{"formula": "monoclinic LaB2O4Cl", "sg": "C2", "xc": "r2SCAN meta-GGA", "magnetic moment per atom [μB/atom]": 0.00}
{"formula": "SrPdS2", "sg": "Cmcm", "xc": "r2SCAN+rVV10", "magnetic moment per atom [μB/atom]": 0.00}
{"formula": "orthorhombic PtHf2O6", "sg": "Pnnm", "xc": "r2SCAN meta-GGA", "magnetic moment per atom [μB/atom]": 0.00}
{"formula": "LiNi7", "sg": "Fm-3m", "xc": "DFT (PBE)", "magnetic moment per atom [μB/atom]": 0.48}
{"formula": "hexagonal Zr2RuAl3", "sg": "P6_3/mmc", "xc": "r2SCAN meta-GGA", "magnetic moment per atom [μB/atom]": 0.09}
{"formula": "monoclinic La8(CN2)11I2", "sg": "C2/m", "xc": "r2SCAN+rVV10", "magnetic moment per atom [μB/atom]": 0.00}
{"formula": "orthorhombic lithium strontium germanate (Li2SrGeO4)", "sg": "Ama2", "xc": "HSE06 hybrid DFT", "magnetic moment per atom [μB/atom]": 0.00}
{"formula": "trigonal NiAuSn2", "sg": "P-3m1", "xc": "r2SCAN meta-GGA", "magnetic moment per atom [μB/atom]": 0.00}